First-principles data

MoP₂ (molybdenum phosphide) (Cmc2₁, No. 36), substitutional In impurity at the Mo site (In_Mo), 8.33% In by DFT (PBEsol) -> density of states within about 0.4 eV of the Fermi energy 0.250 states/eV per atom
Sr-Pd-Au-In compound Sr₂PdAuIn₄ (Amm2, No. 38), (010) facet, 4.6 Å film by rev-vdW-DF2 -> density of states within about 0.2 eV of the Fermi energy 0.765 states/eV per atom
CaNbO3 (Pnma), (001) surface, 5.5 Å film by PBEsol+DMFT -> max. long-lived d moment (PM state) 0.335 Bohr magnetons, largest equal-time local magnetic moment of any d shell 1.481 Bohr magnetons, mass enhancement factor 1.406
AuSnSb₂ (gold tin antimonide) (I4̄2d, No. 122), neutral vacancy on the Sb sublattice (V_Sb), 32-atom cell by DFT (PBEsol) -> density of states within about 0.4 eV of the Fermi energy 0.509 states/eV per atom
LiCaUF8 (I-4), W substituting for U, 1 in 4 by PBEsol+U+D3(BJ)-ATM -> theoretical gap between the highest occupied and lowest unoccupied levels 0.030 eV
Ti4TaAl5 (P4/mmm), Ga substituting for Al (site 2 of 3), 1 in 20 by r2SCAN+SOC (remark: doubtful: it includes the strain energy of another functional's geometry) -> energy of substitution 0.00 eV
Ag-Cu compound AgCu₉ (C2/m, No. 12), (010) facet, 5.4 Å film by HISS -> theoretical VBM–CBM gap 0.00 eV
Ga₃Al₄As₇ (gallium aluminum arsenide) (Cm, No. 8), neutral vacancy on the As sublattice (V_As) (site 6 of 7), 28-atom cell by HSEsol (remark: doubtful) -> cell spin magnetic moment 0.000 Bohr magnetons, maximum spin magnetic moment on a single atom 0.000 Bohr magnetons